Compound & System & Functional & Remark & Result \\
\hline
a-InGaZnO (In:Ga:Zn = 1:4:1) & O atom (bonded to 1 In, 1 Ga and 2 Zn at 1.96 to 2.17 Å), pristine structure from quench run 7 & r²SCAN with semicore states & such values missed their lab check; a learned potential made the glass & electric quadrupole coupling constant C_Q of the O-17 nucleus 2.23 MHz \\
amorphous gallium zinc oxide with an atomic Ga:Zn ratio of 5:1 & O atom (bonded to 2 Ga and 1 Zn; 3.36 Å from the defect) at an O vacancy holding one H (charge -1; as H on metal; the missing O was bonded to 3 Ga; nearest metals Ga at 1.6 Å, Ga at 2.1 Å, Ga at 2.2 Å, Zn at 3.2 Å and Ga at 3.6 Å) & LAK on r²SCAN geometries & such values missed their lab check; a learned potential made the glass; metals trap two of the electrons; the sign means little, as η is near 1 & electric quadrupole coupling constant C_Q of the O-17 nucleus 4.52 MHz \\
amorphous indium gallium oxide with an atomic In:Ga ratio of 2:1 & O atom (bonded to 4 In; 3.85 Å from the defect) at interstitial H (charge +1; as a hydroxyl; nearest metals Ga at 2.4 Å, In at 2.6 Å, Ga at 2.8 Å, Ga at 2.9 Å and In at 3.0 Å) & r²SCAN & such values missed their lab check; a learned potential made the glass; the sign means little, as η is near 1 & electric quadrupole coupling constant C_Q of the O-17 nucleus 1.60 MHz; EFG tensor asymmetry 1 \\
amorphous indium gallium oxide with an atomic In:Ga ratio of 1:2 & O atom (neighbours Ga at 1.78 Å (which has 4 O), In at 1.97 Å (4 O); 2.92 Å from the defect) at an O vacancy (charge 0; the missing O was bonded to 2 In and 1 Ga; nearest metals In at 1.8 Å, Ga at 1.8 Å, In at 2.5 Å, Ga at 3.6 Å and Ga at 3.6 Å) & HSE06 on r²SCAN geometries & such values missed their lab check; a learned potential made the glass & electric quadrupole coupling constant C_Q of the O-17 nucleus -7.74 MHz; EFG tensor asymmetry 0.28 \\
a-InGaZnO (In:Ga:Zn = 2:1:3) & O atom (bonded to 2 In and 2 Ga; 3.26 Å from the defect) at an O vacancy holding one H (charge -1; as H on metal; the missing O was bonded to 1 In and 3 Zn; nearest metals Zn at 2.0 Å, Zn at 2.2 Å, In at 2.2 Å, Zn at 2.4 Å and Zn at 3.2 Å) & HSE06 on r²SCAN geometries & such values missed their lab check; a learned potential made the glass; it may ionize in a larger cell; metals trap two of the electrons, and in HSE06 such forms are almost never as stable as charge +1 & electric quadrupole coupling constant C_Q of the O-17 nucleus 3.18 MHz \\
a-InGaZnO (In:Ga:Zn = 1:2:1) & O atom (bonded to 2 Ga and 1 Zn at 1.83 to 2.04 Å), pristine structure from quench run 5 & LAK on r²SCAN geometries & such values missed their lab check; a learned potential made the glass & electric quadrupole coupling constant C_Q of the O-17 nucleus 4.51 MHz \\
amorphous gallium zinc oxide with an atomic Ga:Zn ratio of 2:1 & O atom (bonded to 2 Ga and 2 Zn at 1.87 to 2.23 Å), pristine structure from quench run 7 & LAK on r²SCAN geometries & such values missed their lab check; a learned potential made the glass & electric quadrupole coupling constant C_Q of the O-17 nucleus -3.56 MHz \\
amorphous indium zinc oxide with an atomic In:Zn ratio of 1:2 & O atom (bonded to 4 Zn at 1.93 to 2.00 Å), pristine structure from quench run 6 & LAK on r²SCAN geometries & such values missed their lab check; a learned potential made the glass & electric quadrupole coupling constant C_Q of the O-17 nucleus 2.30 MHz \\
a-InGaZnO (In:Ga:Zn = 2:3:1) & O atom (bonded to 3 In and 1 Ga at 1.86 to 2.32 Å), pristine structure from quench run 8 & LAK on r²SCAN geometries & such values missed their lab check; a learned potential made the glass & electric quadrupole coupling constant C_Q of the O-17 nucleus 2.07 MHz \\
amorphous Ga-Zn oxide (Ga:Zn = 1:1) & O atom (bonded to 2 Ga and 2 Zn; 3.10 Å from the defect) at an O vacancy holding two H (charge +2; as one H on metal and a hydroxyl; the missing O was bonded to 2 Ga and 1 Zn; nearest metals Ga at 1.7 Å, Ga at 1.9 Å, Zn at 2.3 Å, Zn at 2.7 Å and Ga at 3.4 Å) & LAK on r²SCAN geometries & such values missed their lab check; a learned potential made the glass; the sign means little, as η is near 1 & electric quadrupole coupling constant C_Q of the O-17 nucleus -2.68 MHz \\
amorphous form of InGaZnO$_4$ & O atom (bonded to 1 In, 1 Ga and 2 Zn; 3.51 Å from the defect) at interstitial H (charge +1; as a hydroxyl; nearest metals Zn at 2.6 Å, In at 2.6 Å, Ga at 2.6 Å, In at 2.7 Å and Zn at 2.8 Å) & LAK on r²SCAN geometries & such values missed their lab check; a learned potential made the glass; includes a lasting rearrangement of the glass & electric quadrupole coupling constant C_Q of the O-17 nucleus 3.01 MHz \\
a-InGaZnO (In:Ga:Zn = 3:2:1) & O atom (bonded to 1 In and 3 Ga; to 3 Ga without the defect; 2.56 Å from the defect) at interstitial H (charge +1; as a hydroxyl; nearest metals Ga at 2.4 Å, Ga at 2.6 Å, Ga at 2.6 Å, In at 2.6 Å and In at 2.9 Å) & HSE06 on r²SCAN geometries & such values missed their lab check; a learned potential made the glass & electric quadrupole coupling constant C_Q of the O-17 nucleus 4.04 MHz \\